* Hf₃Ca₂O₈ (C2/m): HSE06 hybrid DFT calculated minimum direct band gap 5.96 eV
* LiCs₂SbCl₆ (Fm-3m): HSE06 hybrid DFT calculated minimum direct band gap 4.16 eV, calculated E_g^SOC 3.53 eV
* IrMnO₄ (I4₁md): HSE06 hybrid DFT calculated minimum direct band gap 1.56 eV
* Ni₂La₂O₅ (C2/c): HSE06 hybrid DFT calculated minimum direct band gap 3.47 eV, ρ 6.90 g/cm³, energy relative to the most stable decomposition products 86 meV per atom
* ZnAg₂SiO₄ (Pc): HSE06 hybrid DFT calculated minimum direct band gap 2.33 eV
* CdSbO₂F (P2₁/c): HSE06 hybrid DFT calculated minimum direct band gap 3.97 eV, calculated E_g^SOC 3.95 eV
* Mg2ZnS3 (Cc): HSE06 hybrid DFT calculated minimum direct band gap 4.07 eV, ρ 2.67 g/cm³, energy relative to the most stable decomposition products 22 meV per atom
* rock-salt CdSe: HSE06 hybrid DFT calculated minimum direct band gap 1.80 eV [lab value: CdSe (P63mc): band gap = 1.73 eV (bulk)]
* sillenite-type TiBi₁₂O₂₀: HSE06 hybrid DFT calculated minimum direct band gap 3.90 eV, calculated E_g^SOC 3.17 eV [lab value: band gap = 3.1 eV (sillenite, single crystal)]
* Lu₂BaO₄ (Pnma): HSE06 hybrid DFT calculated minimum direct band gap 4.70 eV, calculated E_g^SOC 4.68 eV
* CuLaTeS (P2₁/c): HSE06 hybrid DFT calculated minimum direct band gap 1.06 eV, calculated E_g^SOC 0.87 eV
* Cu2InBS4 (I-4): HSE06 hybrid DFT calculated minimum direct band gap 2.48 eV
* Au₄CdGe₂S₇ (Cc): HSE06 hybrid DFT calculated minimum direct band gap 2.23 eV, calculated E_g^SOC 2.15 eV, ρ 6.28 g/cm³, energy relative to the most stable decomposition products 115 meV per atom
* Bi4Sb2Se3 (P-3m1): HSE06 hybrid DFT calculated minimum direct band gap 0.75 eV, calculated E_g^SOC 0.00 eV
* Y2CI2 (R-3m): HSE06+D3 calculated minimum direct band gap 1.50 eV, calculated E_g^SOC 0.75 eV, ρ 5.78 g/cm³, energy relative to the most stable decomposition products -15 meV per atom
* BiP₅ (Cmc2₁): HSE06 hybrid DFT calculated minimum direct band gap 0.59 eV